DFT results

Pd3Sn (I4/mmm) by r2SCAN+SOC → DOS near EF (about ±0.2 eV) 0.328 states/eV per atom, Fermi velocity averaged over the Fermi surface 8.381 10⁵ m/s